Simulation summary

Q: What does r2SCAN+D3 give for amorphous silicon-arsenic-tellurium-selenium (11 at.% Si, 18 at.% As, 45.4 at.% Te and 25.6 at.% Se) (remark: a learned potential made the glass)?
A: The formation energy is -0.0320 eV/atom.

Task: estimate the r2SCAN+D3 result for amorphous silicon-arsenic-sulfur (13 at.% Si, 8 at.% As and 79 at.% S) (remark: a learned potential made the glass).
Answer: formation energy -0.240 eV/atom

Task: estimate the r2SCAN+D3 result for amorphous germanium-arsenic-sulfur (14 at.% Ge, 27 at.% As and 59 at.% S) (remark: a learned potential made the glass).
Answer: formation energy -0.156 eV/atom

Q: What does r2SCAN+D3 give for amorphous arsenic-tellurium-selenium (23 at.% As, 40 at.% Te and 37 at.% Se) (remark: a learned potential made the glass)?
A: The formation energy is 0.0472 eV/atom.

Task: estimate the DFT (r2SCAN) result for a-Si₂₀.₁Sc₈.₉Al₅.₈La₃.₉O₄₈.₅N₁₂.₉ (remark: a learned potential made the glass).
Answer: formation energy -2.78 eV/atom

Task: estimate the r2SCAN+D3 result for amorphous Ge18As15Te44.9Se22.1 (remark: a learned potential made the glass).
Answer: formation energy 0.0132 eV/atom

Task: estimate the r2SCAN+D3 result for amorphous arsenic-tellurium-sulfur (41 at.% As, 8.3 at.% Te and 50.7 at.% S) (remark: a learned potential made the glass).
Answer: formation energy -0.0349 eV/atom

Task: estimate the r2SCAN+D3 result for amorphous As47Se53 (remark: a learned potential made the glass).
Answer: formation energy -0.00852 eV/atom